the ScGaO3 (10-10) surface [P6_3/mmc] (8.6 Å film) was studied in r2SCAN+rVV10, where its valence band maximum below the vacuum level equals 5.48 eV.
Within r2SCAN+D3(BJ), the MgBeZnTe3 (11-20) surface [P3m1] (10.6 Å film) is found to have a valence band maximum below the vacuum level of 5.64 eV.
the Rb2HOBr (100) surface [P2_1/m] (13.1 Å film) was studied in DFT-PBEsol, where its valence band maximum below the vacuum level equals 4.21 eV.
Within DFT-HSE06, a sheet of Co3NiO8 [R-3m] (1 layer) is found to have a valence band maximum below the vacuum level of 9.60 eV.
Within DFT-r2SCAN, the (010) surface of GaAlS2Se [Cm] (5.6 Å film) (remark: doubtful: the cells may differ in a second way, such as a distortion that only some of them made, so their differences needn't come from the stated change) is found to have a valence band maximum below the vacuum level of 6.55 eV.
the AlP (001) surface [P4_2/mnm] (3.9 Å film) was studied in rSCAN, where its valence band maximum below the vacuum level equals 6.23 eV.
the Ca3TaN3 (001) surface [Cmcm] (5.1 Å film) was studied in DFT-PBEsol, where its valence band maximum below the vacuum level equals 3.22 eV.
Within r2SCAN+rVV10, the (11-20) surface of KHS [R3m] (12.3 Å film) is found to have a valence band maximum below the vacuum level of 5.04 eV.
Within DFT-r2SCAN, the (100) surface of MgZnO2 [P-4m2] (8.1 Å film) is found to have a valence band maximum below the vacuum level of 5.74 eV.
Within DFT-PBEsol, a sheet of PbZnTe2 [P3m1] (2 layers) (remark: doubtful) is found to have a valence band maximum below the vacuum level of 5.24 eV.
A nanosheet of MnCoO4 [C2/m] (2 layers) was studied in DFT-r2SCAN, where its valence band maximum below the vacuum level equals 8.16 eV.
Within DFT-r2SCAN, the monoclinic double perovskite Sr2ScNbO6 (010) surface (11.4 Å film) is found to have a valence band maximum below the vacuum level of 6.07 eV.
Within DFT (LDA), the RbLiSe (100) surface [P4/nmm] (16.0 Å film) is found to have a valence band maximum below the vacuum level of 4.18 eV.
the Ga3AlSeTe5 (010) surface [Cm] (4.1 Å film) was studied in HISS, where its valence band maximum below the vacuum level equals 6.24 eV.
A nanosheet of Ge3AsP2 [C2/m] (1 layer) was studied in sX-LDA, where its valence band maximum below the vacuum level equals 5.97 eV.
the KO (110) surface [Cmce] (7.2 Å film) was studied in DFT-HSE06, where its valence band maximum below the vacuum level equals 3.15 eV.